Formula & Space group & Case & Method & Remark & Result \\
\hline
gaseous Cu(nacnac)(OH2) & - & name: aqua(N,N'-dimethyl-2,4-pentanediiminato)copper & ωB97M-V//ωB97X-D3(BJ) & - & N 2p share of the orbital emptied by vertical ionization 46 %; C 2p share of the orbital emptied by vertical ionization 42 %; H 1s share of the orbital emptied by vertical ionization 5 %; Cu 3d share of the orbital emptied by vertical ionization 4 %; root-mean-square radius of the orbital emptied by vertical ionization 2.0 Å \\
NiCl2(10-14) surface & - & ligand transfer Cl* + BBr3 → Br* + BClBr2, which hands Br to a top Ni atom (originally bonded to 5 Cl), surface unit cell of 1.44 nm² & r²SCAN+rVV10 & the saddle may be that of another motion & Br-Ni distance at the transition state (a bond that the reaction forms) 2.33 Å; B-Cl distance at the transition state (a bond that the reaction forms) 1.77 Å; B-Br distance at the transition state (a bond that the reaction breaks) 4.70 Å; Cl-Ni distance at the transition state (a bond that the reaction breaks) 3.73 Å; lower bound on the transition state's imaginary frequency 33 cm-1 \\
rutile GeO2 & P42/mnm & Ga on Ge's site next to Si on Ge's site, charge 0, spin 1/2, about Cs symmetry, nucleus: O with 3 Ge at 1.86 to 1.92 Å, 2.6 Å from the atom with the most spin, mean of 2 alike & PBEsol on HSE06 geometries & - & isotropic ¹⁷O hyperfine coupling a -1.14 MHz; axial ¹⁷O hyperfine coupling b (A∥ = a + 2b) -5.09 MHz; quadrupole coupling eQVzz/h of ¹⁷O 7.36 MHz; net spin on the atom (in its Voronoi cell) 0.029 electrons \\
clean NiO(100) surface & - & etch step SF4(g) → F (on 1 Ni) + SF3 (on 2 Ni and 1 O), with the surface's Ni-O parted (SF4 breaking its S-F bond), surface unit cell of 1.38 nm² & HSE06-D3(BJ)//r²SCAN+rVV10 & not checked against measurements; no Hubbard U; the path starts from an adduct; the saddle covers only a later part of the step; the saddle covers only part of the step & reverse barrier 0.23 eV \\